Calculated properties

Formula, Space group, System, Functional, Remark, Result
Cu2CdGeSeS3, Cm, "Se vacancy, in the growth that favours it most", r2SCAN with HSE06 band edges, further charges may be stable, formation energy with Fermi level at valence band top (charge 0) 1.43 eV
tetragonal BaSm2PtO5, P4/mbm, "platinum vacancy (V_Pt), in the growth that favours it most", r2SCAN with HSE06 band edges, further charges may be stable, formation energy with Fermi level in mid gap 0.00 eV
rhombohedral ZnGa4As4S, R3m, hydrogen at an interstitial site (H_i), HSE, -, transition level above valence band (+1/-1) 0.84 eV; transition level below conduction band (+1/-1) 0.58 eV
hexagonal MnSn(10-10) slab, P6/mmm, "MnSn-terminated, with Sn beneath and, on the other side, Sn-terminated, with 2 Mn beneath", r²SCAN, -, mean surface energy 0.96 J/m²; mean tensile surface stress averaged over directions 0.0 N/m
PrOBr, P4/nmm, O on Br's site, HSE, 4f levels left out, transition level above valence band (+1/0) 1.67 eV; transition level below conduction band (+1/0) 3.86 eV; transition level above valence band (0/-1) 2.08 eV; transition level below conduction band (0/-1) 3.45 eV
L10 CuAu, P4/mmm, "(001) surface, ending in Cu over Au and, on the other side, ending in Au over Cu", r²SCAN, -, mean surface energy 1.42 J/m²; mean tensile surface stress averaged over directions 1.8 N/m
tetragonal AgCd2AlSe4, I-42m, "neutral selenium vacancy (V_Se), Se-rich", r2SCAN+rVV10, -, unrelaxed formation energy 4.15 eV; change of net moment 0.0 μB
hexagonal lanthanum(III) oxide, -, germanium–nitrogen complex (Ge_La–N_O), HSE, -, net spin moment (charge +3) 1 μB; net spin moment (charge +2) 0 μB; net spin moment (charge 0) 0 μB